DFT results

beta-Ga2O3 (C2/m), vacancy of O next to interstitial H, on the O site with 4 Ga neighbours at a mean 2.01 Å, net spin 0 μB at charge +3 and 1 μB at charge +2, in a metastable form at charge +2
functional: HSE
remark: one charge is never the lowest (negative U); the pair isn't bound at some charges
offset ΔQ of the potential energy curve minima for charge states +3 and +2: 3.33 amu^½ Å
largest atomic displacement between the +3 and +2 charge states: 0.39 Å

Si4O5N2 on Si(001), O atom (bonded to 2 Si at 1.62 to 1.65 Å with an angle of 166°; 3.3 Å from the defect's centre; 0.6 Å into the amorphous Si4O5N2 from the interface) at a Si dangling bond (backed by three Si, a centre of the Pb family) with added F (charge 0; 0.9 Å into the Si from the interface) in a stack
functional: r²SCAN ΔSCF on HSE06 geometries
remark: atoms' shifts narrowly missed their lab check; one small model of the interface
O 1s BE shift vs. the same atom without the defect: -0.06 eV

fluorinated wurtzite ZnO(0001), with 5.6 bridging F per nm², after adsorbing 0.9 HF per nm², 1.08 nm² cell
functional: r²SCAN+rVV10
remark: a rebuilt layer, which a real surface needn't reach; from a provisional projection; the polar slab has an unscreened field
avg. ICOHP(O–Zn) before modification (intact back bonds, lifted surface O bound to 1 added H): -2.05 eV
mean ICOHP after surface treatment for the intact oxygen–zinc back bonds of a lifted surface O attached to 1 added H: -1.73 eV

the gas-phase dissociative ionization e⁻ + Rh(C2H4) → Rh + C2H4⁺ + 2 e⁻
functional: B2GP-PLYP-D3(BJ)//ωB97X-D3(BJ)
remark: not checked against measurements; a ground state's spin is unsure; an atom's spin-orbit lowering may be too small
thermochemical threshold at 0 K: 12.15 eV

dissociative (e,2e) reaction of gas-phase SbOCl₃ leading to neutral SbOCl₂ and the Cl⁺ ion
functional: ωB97M-V//ωB97X-D3(BJ)
remark: not checked against measurements
thermochemical threshold at 0 K: 15.56 eV

amorphous Ga-Zn-O with Ga:Zn = 5:1, O atom (neighbours Ga at 1.90 Å (which has 5 O), Ga at 1.91 Å (4 O), Ga at 1.92 Å (4 O); 2.31 Å from the defect) at interstitial H (charge 0; as H on metal; nearest metals Ga at 2.0 Å, Ga at 2.4 Å, Ga at 2.9 Å, Ga at 3.0 Å and Ga at 3.0 Å)
functional: HSE06 on r²SCAN geometries
remark: a learned potential made the glass; this form is never the stable one in HSE06
isotropic component of the ¹⁷O hyperfine tensor: -63.1 MHz
¹⁷O hyperfine coupling Axx (smallest-magnitude principal value): -49.3 MHz
intermediate-magnitude principal value of the ¹⁷O hyperfine tensor: -49.8 MHz
largest-magnitude principal value of the ¹⁷O hyperfine tensor: -90.1 MHz

amorphous Ga-Zn-O with Ga:Zn = 1:1, Zn atom (bonded to 4 O at 1.92 to 2.05 Å) (the higher in coupling of 2 such), no defects, quench #1
functional: HSE06 on r²SCAN geometries
remark: such values missed their lab check; a learned potential made the glass
C_Q (e²qQ/h) of ⁶⁷Zn: 15.0 MHz

SiMe3Cl adsorbed on chlorinated monoclinic HfO2(-111), with 2.3 terminal Cl and 6.9 bridging Cl per nm², associative (non-dissociative) adsorption at 0.76 nm⁻²
functional: RPBE-D3//r²SCAN+rVV10
remark: not checked against measurements
energy of adsorption, negative when adsorption is favorable: -0.40 eV

the reaction RhCp(CO)2* → Rh(CO)2* + (Cp)* on Rh(211)
functional: harmonic transition-state theory on rev-vdW-DF2
remark: this method missed its lab check on barriers; a bond is so stretched that an adsorbate may be little more than its pieces; it probably has a faster way to split; no saddle was found on the path
log10 of the rate constant of the forward reaction in s⁻¹ at 200 °C: 10.7
log10 of the rate constant of the forward reaction in s⁻¹ at 300 °C: 11.4
log10 of the rate constant of the forward reaction in s⁻¹ at 400 °C: 11.9

wurtzite GaN, interstitial Co, spin magnetic moments of 3 and 2 μB in charge states +2 and +1, respectively
functional: HSE06 + one-dimensional multiphonon theory
remark: other routes probably dominate; depends on where the coupling is taken; such values missed their lab check badly, and real capture can be far faster
hole capture cross section by direct multiphonon emission at room temperature for the defect in charge state +1: 6.7e-22 cm²
hole capture cross section by direct multiphonon emission at 150 K for the defect in charge state +1: 9.1e-23 cm²
hole capture cross section by direct multiphonon emission at 450 K for the defect in charge state +1: 2e-21 cm²
Cp (300 K, direct multiphonon capture, defect charge q = +1 before capture): 6.7e-15 cm³/s
Ea of the hole-capture cross-section σp(T) around 300 K (initial charge state q = +1): 0.07 eV

cation-codoped polar orthorhombic ZrO₂ containing La (12.5% of cation sites) and Nb (12.5% of cation sites), mechanically free, single Zr₂₄La₄Nb₄O₆₄ SQS, monodomain, long axis as 1, polarization as 3, sign of P taken from the fluorite reference
functional: GGA-PBEsol
remark: not checked against measurements; the polar phase is strongly distorted; uncertain, as one strain is very soft
piezoelectric charge constant d33: -99.4 pm/V
piezoelectric charge constant d31: -10.7 pm/V
piezoelectric charge constant d32: -2.9 pm/V
piezoelectric charge constant d15: -157.2 pm/V
piezoelectric charge constant d24: -21.0 pm/V

an isolated pair of neutral Ar and Tc atoms, lowest electronic state found, relative to the separate atoms
functional: scalar-relativistic Hartree-Fock
remark: not checked against measurements
E_int at R = 0.6 Å: 816.6 eV
E_int at R = 0.7 Å: 501.0 eV
E_int at R = 0.8 Å: 312.9 eV
E_int at R = 0.9 Å: 194.4 eV
E_int at R = 1 Å: 124.7 eV
E_int at R = 1.1 Å: 82.80 eV